LiInF4 (Pbcn) by DFT-HSE06 -> theoretical E$_{gap}$ 6.63 eV
hexagonal AuBaC$_{4}$ (No. 191) by r2SCAN+rVV10 -> theoretical density 6.46 g cm⁻³, energy above the convex hull of competing phases -11 meV atom⁻¹, atomisation energy per atom 6.44 eV/atom, total DOS at the Fermi energy 0.31 per eV per atom
monoclinic Pt$_{4}$Fe$_{2}$Cr (No. 12) by DFT-r2SCAN -> net magnetic moment μ 0.61 μB per atom
rhombohedral V$_{3}$N$_{2}$ (No. 167) by DFT-r2SCAN -> net magnetic moment μ 0.00 μB per atom
tetragonal BeNi$_{4}$Ta (No. 139) by DFT-r2SCAN -> shear modulus μ 109 GPa, Young's modulus of elasticity 281 GPa
rhombohedral ThAl$_{8}$La$_{7}$O$_{24}$ (No. 155) by DFT-r2SCAN -> mean atomic volume 10.9 A^3/atom
hexagonal Ni$_{3}$Te (No. 194) by r2SCAN+rVV10 -> formation enthalpy 0.09 eV/atom
orthorhombic GaCuBa (No. 62), (101) surface plane by DFT-r2SCAN -> work function φ 1.83 eV
rhombohedral Tl$_{2}$CaSb$_{2}$ (No. 166) by DFT-r2SCAN -> mean atomic volume 34.2 A^3/atom
monoclinic SnHfS$_{4}$ (No. 13) by HSE06+D3 -> theoretical smallest direct gap 1.39 eV, theoretical density 5.41 g cm⁻³
trigonal IrTe$_{2}$ (No. 164) by DFT-r2SCAN -> formation enthalpy -0.31 eV/atom
trigonal Sn$_{2}$Ni$_{3}$Mn (No. 164) by DFT-r2SCAN -> shear modulus μ 48 GPa, Young's modulus of elasticity 128 GPa
monoclinic Ge$_{5}$Se$_{6}$ (No. 12) by r2SCAN+rVV10 -> shear modulus μ 26 GPa, Young's modulus of elasticity 67 GPa
tetragonal PtSc$_{2}$ThBaGeN (No. 129) by DFT-r2SCAN -> mean atomic volume 22.6 A^3/atom
6H-Ru$_{2}$InBa$_{3}$O$_{9}$ by DFT-HSE06 -> theoretical smallest direct gap 1.64 eV
rhombohedral Sn$_{2}$S$_{3}$ (No. 148) by r2SCAN+rVV10 -> static dielectric constant for point-charge screening 20.8
trigonal HfSrTeO$_{6}$ (No. 149) by DFT-HSE06 -> theoretical E$_{gap}$ 4.65 eV
tetragonal In$_{4}$K$_{5}$I$_{9}$ (No. 139) by r2SCAN+rVV10 -> bulk modulus 16 GPa
vaterite LuBO$_{3}$ (No. 15), (30$\bar{1}$) surface plane by DFT-r2SCAN -> specific surface energy 1.02 J/m2
tetragonal Rb$_{11}$SbTe$_{4}$ (No. 87), (211) surface plane by r2SCAN+rVV10 -> IE (semilocal DFT) 2.10 eV, semi-local DFT electron affinity (EA) 1.18 eV
MoSn15Ge16Si31N (P1), (111) surface by DFT-r2SCAN -> specific surface energy 1.08 J/m2
rhombohedral Be$_{3}$HgI$_{6}$ (No. 148) by DFT-HSE06 -> theoretical smallest direct gap 3.41 eV
monoclinic Na$_{3}$AlH$_{2}$P$_{2}$O$_{9}$ (No. 12) by DFT-r2SCAN -> mean atomic volume 11.0 A^3/atom
Ba2PdGeSi2 (Pmm2) by optB88-vdW -> formation enthalpy -0.63 eV/atom
Rb2Sn2O3 (R-3m), (0001) surface by DFT-r2SCAN (remark: may be polar) -> specific surface energy 0.46 J/m2
cubic Zn$_{8}$Ni$_{2}$Li$_{3}$ (No. 217), (110) surface plane by DFT-r2SCAN (remark: on (110), next to Li, Ni and Zn) -> adsorption energy ΔE$_{ads}$ of H$_{2}$O dissociated into neighboring fragments, calculated with r2SCAN -1.47 eV
trigonal MoIn$_{2}$O$_{6}$ (No. 150) by DFT-r2SCAN -> mean atomic volume 12.2 A^3/atom
triclinic Hg$_{4}$MgSeS$_{4}$ (No. 1) by r2SCAN+rVV10 -> mean atomic volume 25.6 A^3/atom
trigonal Sn$_{6}$InCa$_{7}$KTe$_{7}$O$_{42}$ (No. 143) by r2SCAN+rVV10 -> net magnetic moment μ 0.00 μB per atom
ThCN (C2/m), no spin by DFT-r2SCAN -> formation enthalpy -1.14 eV/atom
orthorhombic Al$_{2}$YLuO$_{6}$ (No. 31) by DFT-HSE06 -> net magnetic moment μ 0.00 μB per atom
orthorhombic Bi$_{4}$RuMo (No. 18) by r2SCAN+rVV10 -> theoretical density 11.41 g cm⁻³, atomisation energy per atom 3.57 eV/atom, total DOS at the Fermi energy 0.043 per eV per atom